Calculated properties

Formula  Space group  Case  Functional  Remark  Result
C  Fd-3m, #227  substitutional Al dopant paired with a substitutional Be dopant (Al_C–Be_C), charge 0, spin 1/2, about Cs symmetry, nucleus: C with 4 C at 1.50 to 1.55 Å, 1.5 Å from the atom with the most spin  HSE06  -  isotropic ¹³C hyperfine coupling a -13.2 MHz; axial ¹³C hyperfine coupling b (A∥ = a + 2b) 1.43 MHz; net spin on the atom (in its Voronoi cell) 0.001 electrons; net s spin on the atom (in its PAW sphere) -0.002 electrons; net p spin on the atom (in its PAW sphere) -0.003 electrons
4H-SiC  P63mc  Ru on Si's site, 4H polytype, charge -1, spin 1/2, on the hexagonal site of Si, about Cs symmetry, nucleus: C with 3 Si at 1.83 Å and 1 Ru at 2.07 Å, 2.07 Å from the atom with the most spin  r2SCAN on HSE06 geometries  in a test radical the isotropic part was over 25% off the all-electron value  isotropic ¹³C hyperfine coupling a 21.8 MHz; axial ¹³C hyperfine coupling b (A∥ = a + 2b) 7.56 MHz